## SiH2Cl2 adsorbed on the (010) surface of NiSi with mixed Ni/Si termination (lattice parameters b < a < c)
rev-vdW-DF2 results
adsorption-induced change in zero-point energy: -0.02 eV
sum of net atomic Bader charges over the adsorbate: -0.16 e
change in work function due to adsorption of one adsorbate per 1.16 nm²: 0.22 eV
ω_max of the adsorbate (harmonic): 1532 cm⁻¹